{"compound": "In2Al3As4Sb", "space_group": "Imm2", "method": "PET-OMat-S+D3(BJ) (machine-learned potential)", "bulk modulus B0 [GPa]": 61}
{"compound": "cubic TaMnCo2 (110) surface", "space_group": "Fm-3m", "system": "t_film = 8.3 Å", "method": "r2SCAN", "net magnetization [μB per atom]": 1.5}
{"compound": "tetragonal ordered In0.125Ga0.875P", "space_group": "I-4m2", "method": "evGW0@r²SCAN", "calculated maximum gap around the Fermi energy [eV]": 1.944, "calculated HOMO-LUMO energy gap ΔEHL [eV]": 1.944}
{"compound": "tetragonal Ag2CdGeTe4", "space_group": "I-42m", "system": "Ga dopant on a Ge site (Ga_{Ge}), substituted fraction x = 1/4", "method": "r2SCAN", "cell length a [angstrom]": 6.336, "unit-cell parameter c [angstrom]": 12.81, "mean dopant-site bond length (CN = 4) [angstrom]": 2.634, "per-atom volume change ΔV/V0 [%]": -0.397}
{"compound": "tetragonal ordered MnAl0.25Ga0.75Ge", "space_group": "I4mm", "method": "PBEsol", "net magnetization [μB per atom]": 0.5}
{"compound": "orthorhombic Rb2TlBr3", "space_group": "Immm", "method": "HSE06", "calculated minimum vertical band gap [eV]": 4.679}
{"compound": "monoclinic Ti5Nb3C4", "space_group": "Cm", "system": "neutral B interstitial (B_{i}), simulation box of 24 atoms", "method": "r2SCAN", "maximum host-atom displacement [angstrom]": 0.056}
{"compound": "tetragonal Y2IrNi3As4", "space_group": "P-4m2", "system": "Si dopant on an As site (Si_{As}) (site 1 of 3), substituted fraction x = 1/16", "method": "PBEsol", "density of states within about 0.4 eV of the Fermi energy [states/eV per atom]": 0.494}
{"compound": "Y8As4P3S", "space_group": "R-3m", "system": "neutral As-on-P antisite, 32-atom cell, from the pure elements", "method": "HSE06", "remark": "doubtful: it includes the strain energy of another functional's geometry", "defect formation energy [eV]": 0.1}
{"compound": "orthorhombic Ir5Pt (100) surface", "space_group": "Cmmm", "system": "t_film = 5.8 Å", "method": "r2SCAN", "γ_surf [J/m²]": 2.9}
{"compound": "rhombohedral ordered In0.8Ga0.2As0.6Sb0.4 (11-20) surface", "space_group": "R3m", "system": "t_film = 6.6 Å", "method": "r²SCAN+rVV10+SOC", "remark": "doubtful: it includes the strain energy of another functional's geometry", "γ_surf [J/m²]": 0.6}
{"compound": "tetragonal Sr2CoO2Cl2", "space_group": "I4/mmm", "system": "neutral Cl vacancy (V_{Cl}), simulation box of 35 atoms", "method": "HSE06", "remark": "doubtful: the run may have ended in a false, metastable or unconverged electronic or spin state", "density of states within about 0.4 eV of the Fermi energy [states/eV per atom]": 0.044, "DOS spin polarization near EF [%]": 10.24, "net spin magnetisation per cell [μ_B]": 16, "largest local spin magnetic moment μ_spin [μ_B]": 2.687}
{"compound": "orthorhombic NbW3", "space_group": "Immm", "method": "r2SCAN", "mean atomic volume [Å³ per atom]": 16}
{"compound": "tetragonal NpPd2Ge2 (100) surface", "space_group": "I4/mmm", "system": "t_film = 8.2 Å", "method": "r2SCAN", "vacuum work function [eV]": 4.1}
{"compound": "trigonal Zr3Co2In3", "space_group": "P31m", "system": "neutral Zr-on-Co antisite defect (Zr_{Co}), simulation box of 24 atoms", "method": "GAM", "density of states within about 0.4 eV of the Fermi energy [states/eV per atom]": 0.770}
{"compound": "tetragonal Sc5FeZn4", "space_group": "P4/mmm", "system": "Al dopant on a Zn site (Al_{Zn}) (next to 8 Sc and 6 Zn), substituted fraction x = 1/16", "method": "MACE-MPA-0 (machine-learned potential)", "ΔE_sub [eV]": -0.2}